DFT results

Crystal, Space group, Theory, Mean distance from Br to its 6 nearest neighbours [Å], Mean distance from I to its 6 nearest neighbours [Å]
monoclinic Li12Cl9IBr2, C2/m, DFT (PBE), 2.712, 2.840